Simulation summary

YMg4Rh2 (space group P42/mnm)
functional: r²SCAN
imaginary part of the interband dielectric function at 0.5 eV: 50
imaginary part of the interband dielectric function at 0.75 eV: 45
imaginary part of the interband dielectric function at 1 eV: 36
imaginary part of the interband dielectric function at 1.25 eV: 31
imaginary part of the interband dielectric function at 1.5 eV: 24
imaginary part of the interband dielectric function at 2 eV: 17

Na2PuCl5 (space group Cmcm)
functional: r2SCAN+rVV10
net magnetic moment μ: 0.6 μ_B/atom

Ba3Sn2Sb4 (space group C2/c)
functional: r2SCAN+rVV10
formation energy: -0.9 eV per atom

KBa2Zn3F12 (space group R-3m)
functional: r²SCAN
net magnetic moment μ: 0.1 μ_B/atom

Au2ZnAl6 (space group Immm)
functional: r²SCAN
electron occupation of the 5d subshell per gold atom: 9.5
Au 5d-band center vs. E_F (occupied states): -6.45 eV
electron occupation of the 3d subshell per zinc atom: 9.9
Zn 3d-band center vs. E_F (occupied states): -8.16 eV
electron occupation of the 3p subshell per aluminum atom: 2.3
Al 3p-band center vs. E_F (occupied states): -3.83 eV

Ag2PbCuF8 (space group P-1)
functional: r²SCAN
Ag-site μ_spin magnitude (incl. SOC): 0.46 μ_B
Cu-site μ_spin magnitude (incl. SOC): 0.86 μ_B

SrY4Rh5 (space group P4/mmm)
functional: r²SCAN
modulus of rigidity: 32.6 GPa
Young's modulus: 88.0 GPa
Poisson ratio: 0.35
mass per unit volume: 7.73 g/cc
bulk modulus −V(∂P/∂V): 98.3 GPa
universal anisotropy factor A_U: 0.02

C14 MoFe2
functional: r²SCAN
CIELAB lightness L*: 83
a*: 0.00
CIELAB b*: 0.00
C*_ab: 0.00

LiMg4Ru2H13 (space group P63/mmc)
functional: r²SCAN
effective mass of holes in the a–b plane: 13 m₀
hole effective mass along the c axis: 20 m₀

Rb2GeAs2 (space group Ibam)
functional: HSE
theoretical direct band gap: 1.91 eV
theoretical band gap including spin-orbit coupling: 1.62 eV

Mg2NbIr5B2 (space group P4/mbm)
functional: r²SCAN
worst-axis ρ_0λ: 35.2 ×10⁻¹⁶ Ω m²

Eu2AmTaO6 (space group P21/c)
functional: r2SCAN shifted to the HSE06 gap
theoretical absorption onset energy minus bandgap: 0.06 eV
photon energy at which the direct absorption coefficient reaches 10 μm⁻¹: 1.21 eV
α at 589 nm (direct transitions only): 0.27 per μm
ideal solar conversion efficiency of a 0.5 micron thick PV cell without phonon-assisted absorption: 28.7 %